DFT results

rev-vdW-DF2 gives the band of the antisymmetric Si-O stretch of O bonded to Mg and two Si (mixed with the bend of OH bonded to Si; 2 modes per cell) at the reacting site before the step Mg-O-H* + HfCl4 → Mg-O-HfCl3* + HCl (earlier: MgCp2 binds at O-H and loses Cp as CpH, then H2O replaces the grafted group's Cp with OH, releasing CpH) on α-cristobalite SiO2(101) surface with 4.9 single silanol groups per nm² (1.6 nm² per periodic cell) (remark: not checked against measurements; other bonds also changed, which the equation doesn't show) a surface-normal component of the infrared intensity per cell of 45 km/mol.
rev-vdW-DF2 gives the band of the umbrella of GeH3 bonded to Si (2 modes per cell) at the reacting site after the step Ge2H6(g) → GeH3* + GeH3* (at two top atoms that face each other across a trough (bare Si and bare Si)) on otherwise hydrogen-terminated Si(110) surface (1.3 nm² per periodic cell) (remark: not checked against measurements; the product may have lower forms) a surface-normal component of the infrared intensity per cell of 140 km/mol.